Computed values

LaGd2CuO6 (P-1) was studied in r2SCAN+U, where its largest site-resolved magnetic moment equals 6.83 μ_B, its saturation magnetization equals 0.00 T and its ferromagnetic stabilization energy relative to the lowest competing magnetic order equals -2 meV per magnetic atom.
K2PdAs2 (Cmcm) was studied in HSE06, where its ΔHf equals -0.6 eV per atom.
The (11-22) surface plane of Sc2RuZn3 (P6_3/mmc) was studied in r2SCAN, where its surface energy equals 1.5 J/m2.
double perovskite Ba2ErSbO6 (wavelength: 420) was studied in HSE06, where its HSE06 refractive index at 420 nm equals 1.96 and its Δn at 420 nm (HSE06 bands) equals 0.000.
Sc4Mg3Co (P4/mmm) was studied in r2SCAN, where its incompressibility equals 57 GPa.
The (100) surface plane of ordered MgTe0.75Se0.25 (Pmn2_1) was studied in r2SCAN+rVV10, where its surface energy equals 0.5 J/m2.
Within r2SCAN, MgTiN2 (R-3m) is found to have a G of 170 GPa and a Young's modulus E of 405 GPa.
Ba3CrO5 (I4/mcm) was studied in r2SCAN+U, where its incompressibility equals 78 GPa.
CsRbSnS3 (C2/m) was studied in ensemble Monte Carlo (on r2SCAN's valleys corrected by HSE06), where its v_drift (electrons, F = 100 kV/cm) equals 0.35 10⁷ cm/s.
Within r2SCAN+rVV10, from the optical spectrum, Y4P3S (R-3m) is found to have a free-carrier plasma energy of 4.07 eV.
Ac5Sb4Te (Immm) was studied in r2SCAN+rVV10, where its G equals 31 GPa and its Young's modulus E equals 78 GPa.
Within HSE06, Hf2TiO6 (P42/mnm) is found to have a total magnetic moment per atom of 0.0 μB per atom.
Within Boltzmann equation in r2SCAN+U, double perovskite Mn2FeSbO6 is found to have a relative contribution of phonon coherences to the lattice thermal conductivity at 300 K (BTE, r2SCAN+U) of 20.37 % and an average frequency-normalised phonon broadening at 300 K from r2SCAN+U Boltzmann transport calculations of 3.22 %.
ScMgGa2 (P4/mmm) was studied in r2SCAN, harmonic, where its min. optical phonon freq. at Γ (DFT-r2SCAN, neg. if imag.) equals 125 cm-1, its r2SCAN wavenumber of the highest optical mode at Γ excluding the non-analytical term equals 248 cm-1, its lowest wavenumber of the cell-doubling phonons calculated with r2SCAN (negative if imaginary) equals 49 cm-1, its largest imaginary phonon frequency (r2SCAN, given as negative, 0 if none) equals 0 cm-1, its highest phonon frequency calculated with r2SCAN equals 282 cm-1 and its ⟨ωph⟩ (r2SCAN) equals 160 cm-1.
Within r2SCAN+rVV10, LaRu2Ge2 (I4/mmm) is found to have a ρ_calc of 8.68 g/cm^3, a formation energy ΔEcp relative to the most competing phases of -122 meV atom⁻¹, a cohesive energy Ec of 5.89 eV per atom and a DOS at EF of 0.38 per eV per atom.
Within Boltzmann equation in r2SCAN, HfGe2O6 (P4_2/mnm) is found to have a coherence fraction κC/(κP + κC) at 300 K from r2SCAN BTE calculations of 5.06 %, a ratio of maximum to minimum directional lattice thermal conductivity at 300 K from the Boltzmann transport equation with the r2SCAN functional of 1.10, a lattice thermal conductivity along the least conductive direction at 300 K (r2SCAN) of 10.9 W/mK, a ⟨Γ/ω⟩ (phonon BTE, r2SCAN, 300 K) of 1.69 % and an isotropic average of the lattice thermal conductivity tensor at 300 K (Boltzmann transport, r2SCAN meta-GGA) of 11.29 W/mK.
YNi2Ga2 (I4/mmm) was studied in r2SCAN+rVV10, where its ρ_calc equals 7.20 g/cm^3, its formation energy ΔEcp relative to the most competing phases equals 41 meV atom⁻¹, its cohesive energy Ec equals 4.63 eV per atom and its DOS at EF equals 0.54 per eV per atom.
Within at 0 K, r2SCAN+rVV10, hafnium oxysulfide (P2_13) is found to have a largest clamped electro-optic coefficient of 2.89 pm/V, a largest product of refractive index cubed and clamped Pockels coefficient of 48.4 pm/V and a best-direction ratio of clamped n³r to the dielectric constant along the field of 3.18 pm/V.
NaAu3O4 (P21/c) was studied in HSE06, where its theoretical minimum direct band gap equals 1.69 eV.
MnRhSi (Pnma) was studied in r2SCAN, where its width of the photon-energy interval showing hyperbolic behaviour equals 0.00 eV, its C* equals 2, its CIE L* equals 76, its color coordinate a* equals 0.00, its b* (yellowness/blueness) equals 2 and its lowest plasma energy ħω_p over all polarisations equals 3.09 eV.
NbPtGe (Pnma) was studied in r2SCAN, where its ΔHf equals -0.6 eV per atom.
PtTh3Te2 (P4/mmm) was studied in r2SCAN+rVV10, where its ΔHf equals -1.1 eV per atom.
Within r2SCAN, the (001) surface plane of ThMg (P4/nmm) is found to have a work function of 3.4 eV.
The (10-14) surface plane of BiAs3Te6 (R3m) was studied in r2SCAN+rVV10, where its surface energy equals 0.4 J/m2.